DFT results

gas-phase ligand transfer Pt(CH₃)₂(1,5-cod) + AlH(CH₃)₂ → PtH(CH₃)(1,5-cod) + Al(CH₃)₃, cod: 1,5-cyclooctadiene by ωB97X-D3(BJ) → Pt-H distance (new bond in the first product) 1.59 Å, Pt-H Mayer bond order (new bond in the first product) 0.92, Hirshfeld charge on the Pt in the first product 0.27 e, Al-C distance (new bond in the second product) 1.96 Å, Al-C Mayer bond order (new bond in the second product) 1.05, Hirshfeld charge on the Al in the second product 0.59 e
the gas-phase ligand exchange PtH2(MeCp)(CH3) + BH3 → PtH3(MeCp) + BH2CH3 by ωB97X-D3(BJ) → Pt-H distance (new bond in the first product) 1.55 Å, Pt-H Mayer bond order (new bond in the first product) 0.88, Hirshfeld charge on the Pt in the first product 0.25 e, B-C distance (new bond in the second product) 1.56 Å, B-C Mayer bond order (new bond in the second product) 1.16, Hirshfeld charge on the B in the second product 0.18 e